First-principles data

Q: What does r2SCAN meta-GGA give for SrTi3Ag5 (I4/mmm)?
A: The formation energy is -0.07 eV per atom.

Q: What does r2SCAN meta-GGA give for Tl2CoF6 (F-43m)?
A: The formation energy is -2.05 eV per atom.

Task: estimate the r2SCAN meta-GGA result for MnZn2 (I4/mmm).
Answer: formation energy -0.08 eV per atom

Task: estimate the r2SCAN meta-GGA result for W3Co2Al (Fd-3m).
Answer: formation energy 0.06 eV per atom

Q: What does r2SCAN+rVV10 give for LaAl3Te6 (C2/c)?
A: The formation energy is -0.86 eV per atom.

Q: What does r2SCAN meta-GGA give for Ga19Ru4O15 (P-1) (no spin)?
A: The formation energy is -1.44 eV per atom.

Task: estimate the HSE06 hybrid DFT result for Al6WO12 (R-3).
Answer: formation energy -2.89 eV per atom

Q: What does r2SCAN+rVV10 give for GeSe3S (Pbcm)?
A: The formation energy is -0.16 eV per atom.

Q: What does vdW-DF-cx give for V2MoSe6 (P63/mmc)?
A: The formation energy is -0.72 eV per atom.

Q: What does HSE06 hybrid DFT give for Ti2Si2O7 (C2/m)?
A: The formation energy is -3.00 eV per atom.

Q: What does r2SCAN meta-GGA give for Eu2Y2Se5 (I4/mmm)?
A: The formation energy is -2.07 eV per atom.

Q: What does r2SCAN meta-GGA give for SnMoO4 (C2/c)?
A: The formation energy is -1.85 eV per atom.

Q: What does DFT (PBEsol) give for ScZrNi2 (Fm-3m)?
A: The formation energy is -0.44 eV per atom.

Q: What does r2SCAN meta-GGA give for Al2B5 (P21/m)?
A: The formation energy is -0.04 eV per atom.

Q: What does HSE06 hybrid DFT give for GaMoO3 (R-3)?
A: The formation energy is -1.67 eV per atom.

Q: What does r2SCAN meta-GGA give for Mo7N24 (Im-3m)?
A: The formation energy is -0.05 eV per atom.

Task: estimate the r2SCAN meta-GGA result for NaCaSb (Pnma).
Answer: formation energy -0.96 eV per atom

Q: What does r2SCAN meta-GGA give for LaAgRuO4 (P21/c)?
A: The formation energy is -1.88 eV per atom.

Task: estimate the r2SCAN meta-GGA result for FeHf2ZrN5 (C2/m).
Answer: formation energy -1.42 eV per atom

Task: estimate the r2SCAN meta-GGA result for V2AgAl (P4/nmm).
Answer: formation energy -0.20 eV per atom

Q: What does r2SCAN meta-GGA give for Mn11Pb2As6 (P-3m1)?
A: The formation energy is -0.28 eV per atom.

Q: What does r2SCAN meta-GGA give for Cu12VAs3S16 (R3c)?
A: The formation energy is -0.39 eV per atom.

Task: estimate the r2SCAN+D4 result for Bi2ZnTiO6 (C2/m).
Answer: formation energy -1.77 eV per atom

Q: What does r2SCAN meta-GGA give for Fe2Ga2Ge3 (P-4m2)?
A: The formation energy is 0.01 eV per atom.